First-principles data

NiBi2 (space group C2/m), -2.4% biaxial strain in the (001) plane by SevenNet-0 (machine-learned potential) → strain-induced change in total energy 4.861 meV per atom, average in-plane stress (tensile positive) -1.392 GPa
2H-tungsten ditelluride (space group P6₃/mmc, no. 194) by rVV10 → crystal density 9.126 g/cm3, average nearest-neighbor distance 2.768 Å, lattice parameter a 3.597 Å, unit-cell edge length c 14.26 Å, mean bond length between the Te site and its 3 nearest neighbours 2.768 Å [lab value: WTe2 (orthorhombic, Pmn21): density = 9.43 g/cm³ (298 K)]
Nb₄C₃Si MAX phase, -2% uniaxial strain along [0001] by r²SCAN (remark: doubtful) → electronic density of states near the Fermi level (within about 0.4 eV) 0.349 states/eV per atom, strain-induced change in total energy 4.580 meV per atom
Sc₂RuFeO₆ (space group R3, no. 146) by CHGNet 0.3.0 (machine-learned potential) → Voigt–Reuss–Hill shear modulus 34.03 GPa, Young's modulus (Voigt–Reuss–Hill average) 93.60 GPa, elastic stiffness constant C11 182.9 GPa, elastic stiffness constant C12 115.0 GPa, elastic stiffness constant C13 98.88 GPa, elastic stiffness constant C33 147.5 GPa
ScGaAl₆N₈ (space group C2/m, no. 12), -1.5% biaxial strain in the (100) plane by GGA-PBEsol → lattice parameter a 9.279 Å, b 4.115 Å, unit-cell edge length c 8.106 Å, crystal density 4.636 g/cm3, average nearest-neighbor distance 2.002 Å, shortest Ga nearest-neighbour distance 1.961 Å
MoSiC₂ (space group P3m1, no. 156), P3m1 order with 38% unlike pairs by PET-MAD-S 1.6 (machine-learned potential) → B0 214 GPa
thiospinel CuIr₂S₄ (space group Fd-3m, no. 227) by LDA → formation energy -0.55 eV per atom
PbLa2Cu2O6 (space group I4/mmm) by GGA-PBE → electronic density of states near the Fermi level (within about 0.4 eV) 0.204 states/eV per atom
LiInSnO₄ (space group Pmc2₁, no. 26) by GGA-PBEsol (remark: doubtful) → reciprocal of the direction-averaged inverse hole effective mass 2.501 m_0
Pb₄MnS₂Te₃ (space group C2/m, no. 12), +3% biaxial strain in the (001) plane, other dimensions held by GGA-PBEsol → average nearest-neighbor distance 2.800 Å, shortest Mn nearest-neighbour distance 2.537 Å, first-shell Mn bond distance (max.) 3.163 Å
Ga₅AlP₃Sb₃ (space group R3, no. 146) by revPBE → electronic density of states near the Fermi level (within about 0.4 eV) 0.062 states/eV per atom
NaTi₃Se₆ (space group P-3m1, no. 164) by GFN1-xTB (tight binding) (remark: doubtful: it relaxed to a cell whose proportions differ from the given one's by over 8%) → electronic density of states near the Fermi level (within about 0.2 eV) 1.421 states/eV per atom, elastic stiffness constant C11 84.57 GPa, elastic stiffness constant C12 19.21 GPa, elastic stiffness constant C13 22.53 GPa, elastic stiffness constant C33 96.28 GPa, elastic stiffness constant C44 -27.68 GPa